According to DFT-r2SCAN, Ta at infinite dilution in niobium boride (NbB$_3$) [C2/c] has a dilute heat of solution of Ta of -2.30 eV, a solution enthalpy ΔH$_{sol}$ of Ta at the solid solubility limit of 0.12 eV and a relaxation volume of the Ta solute of -0.3 Å^3. At the r2SCAN+rVV10 level, Al1 Cd1 Sb1 Se1 [R3m] shows an electron density-of-states effective mass of 0.13 m₀, a hole density-of-states effective mass of 1.03 m₀, a minimum energy separation to the next conduction band for states near the CBM of 1.42 eV, an effective electron mass m$_n$* in the direction of lowest mass of 0.11 m₀, a largest principal value of the conduction-band effective mass tensor of 0.16 m₀ and a splitting between the spin-up and spin-down conduction band minima of 0.00 eV. At the DFT-r2SCAN level, ScTiSn [P4/nmm] shows a bulk modulus K of 87 GPa. According to HSE06 with spin-orbit coupling where it matters, at 300 K, chalcopyrite silver gallium selenide has a hole density-of-states effective mass (HSE06) of 0.62 m₀.